Calculated properties

TaSbO5 in I4mm; PET-OMat-S+D3(BJ) (machine-learned potential) (remark: without LO-TO splitting); top optical phonon 1002 cm-1
H2ZrMoO6 in R-3; SevenNet-l3i5 (machine-learned potential) (remark: without LO-TO splitting); top optical phonon 1322 cm-1